DFT results

Crystal; Space group; System; Theory; Remark; Substitutional energy [eV]
AgAl3; Cmmm, #65; Ga-for-Al substitution (next to 4 Ag and 8 Al), 1 in 24; PBEsol; -; 0.06
zinc blende GaP; -; Sb-for-P substitution, 1 in 16; PBE; doubtful: it includes the strain energy of another functional's geometry; 0.87